Simulation summary

With r2SCAN+rVV10, we obtain for P42/mnm GeO2(110) on I-42d AgGaSe2(101) a work of separation of 0.844 J m⁻², a shortest interatomic distance across the interface of 1.94 Å and an interface dipole of 0.364 eV.
Calculations on Fd-3m SrPd2(100) on R-3m NaInS2(10-14) with r2SCAN+rVV10 with HSE06 band edges (remark: this method failed a lab check: a barrier's change between two metals on one substrate) yield an electron Schottky barrier of 0.291 eV and a hole Schottky barrier of 2.51 eV.
Calculations on the amorphous Al₂O₃/ScZr interface with r2SCAN with HSE06 band edges (remark: a learned potential made the glass; doubtful) yield a hole Schottky barrier of 4.76 eV.
With HSE06 + SOC, we obtain for the Al₀.₄₃₇₅Ga₀.₅₆₂₅As₀.₇₅P₀.₂₅/Ge interface, pseudomorphic on AlAs₀.₇₅P₀.₂₅(110) a valence band step from Ge to Al₀.₄₃₇₅Ga₀.₅₆₂₅As₀.₇₅P₀.₂₅ of -1.01 eV, a computed E_g(Al₀.₄₃₇₅Ga₀.₅₆₂₅As₀.₇₅P₀.₂₅) of 1.98 eV and a computed E_g(Ge) of 0.668 eV.
With r2SCAN+rVV10 with HSE06 band edges, we obtain for a C2/c Nb₂O₅(100)/R-3m Sr₃P₂O₈(01-12) heterostructure, coincidence cell 2 a valence band step from Sr₃P₂O₈ to Nb₂O₅ of 0.0253 eV and a conduction band step from Sr₃P₂O₈ to Nb₂O₅ of -3.40 eV.
With r2SCAN+rVV10, we obtain for the HfNI/CdI₂ vdW heterojunction an interlayer binding energy of 11.8 meV/Å^2, an interlayer distance of 3.84 Å and an interface dipole of -0.000593 eV.
Calculations on P-3m1 PdTe2(0001) on P21212 Pd7Se4(010) with r2SCAN+rVV10 yield a shortest interatomic distance across the interface of 2.55 Å and a ΔΦ (PdTe₂ relative to Pd₇Se₄) of 0.194 eV.
With r2SCAN, we obtain for the Cr₃Si–In₂AsP(110) interface an areal energy density of the interface of 1.97 J m⁻².
With r2SCAN+rVV10 with HSE06 band edges, we obtain for a F-43m BN(100)/Fd-3m Ge(100) heterostructure a valence band step from Ge to BN of -3.69 eV and a conduction band step from Ge to BN of 1.43 eV.
With r2SCAN+rVV10 with HSE06 band edges, we obtain for Fm-3m Ag(110) on C2/c NdNbO4(010) (remark: this method failed a lab check: a barrier's change between two metals on one substrate; 4f levels left out) an electron Schottky barrier of 0.836 eV and a hole Schottky barrier of 4.35 eV.
Calculations on Ga₄SiO₈ (space group C2/m) with r2SCAN yield a density ρ of 5.32 g cm⁻³, a signed distance to the hull of all other phases (positive above) of 65 meV atom⁻¹ and a crystal binding energy relative to isolated atoms of 5.22 eV/atom.
Calculations on Fm-3m NaCl(100) on top of Pnma SrZrO₃(010) with r2SCAN+rVV10 yield a work of separation of 1.10 J m⁻², a shortest interatomic distance across the interface of 2.43 Å and an interface dipole of 0.387 eV.